Simulation summary

We ran DD-r2SCANH on O substituting for Cl in Rb2AgCoCl6 (Fm-3m) (1 in 24) and found that its cell spin magnetic moment is 7 Bohr magnetons and its largest atomic spin magnetic moment is 2.434 Bohr magnetons. When Sn substituting for Bi in SrBi2S4 (R-3m) (1 in 8) is calculated with rVV10, the cell spin magnetic moment is 1 Bohr magnetons and the largest atomic spin magnetic moment is 0.177 Bohr magnetons.